First-principles data

Task: estimate the DFT (r2SCAN) result for LiTiRhGe [F-43m].
Answer: theoretical smallest direct gap 1.779 eV